Simulation summary

Al₅Mo₇N₁₄ [C222₁], dilute limit of O doping / r²SCAN / misfit volume of substitutional oxygen on the nitrogen sublattice: 1.5 Å³